We ran PET-OMat-S (machine-learned potential) on a neutral vacant nitrogen site (site 3 of 4) in α-trigermanium tetranitride (28-atom supercell, Ge-rich conditions) and found that its E_f is 2.19 eV.
When a neutral As vacancy in CsSr2AsCl2 [P-6m2] (24-atom cell, from the pure elements) is calculated with DFT (PBEsol), the E_f is 3.21 eV.